Computed values

Within r2SCAN, a single interstitial Ag atom in a-Mo<sub>2</sub>C (atom relaxed after insertion at the largest voids, unweighted mean over sites) (remark: a learned potential made the glass) is found to have a Bader charge of Ag (at rest) of -0.46 e, a Bader volume of Ag (at rest) of 16.3 Å³, a magnetic moment of Ag (at rest) of 0 μB and a distance from Ag to its nearest atom (at rest) of 2.38 Å.

Within r2SCAN, an extra Ag atom in fluorosilicate glass (SiOF) with 7% F (for q = -1, averaged over cells with only the lowest-energy site of each counted) (remark: the glass is a bond-switching model) is found to have a Bader charge of Ag of -0.09 e and a net spin moment of 0.0 μB.

Within r2SCAN, Ag<sub>Al</sub> in IrAl (space group Pm-3m) is found to have a Bader charge of Ag of 0.04 e, a magnetic moment of Ag of 0 μB, a relaxation volume of 4.5 Å³, a shortest Ag-Ir distance of 2.69 Å and a shortest Ag-Al distance of 2.96 Å.

Ag substituting for Ni in amorphous Ni<sub>55</sub>W<sub>45</sub> (avg. over sites) was studied in r2SCAN (remark: a learned potential made the glass), where its Bader charge of Ag equals -0.45 e, its Bader volume of Ag equals 14.8 Å³, its magnetic moment of Ag equals 0 μB and its distance from Ag to its nearest atom equals 2.44 Å.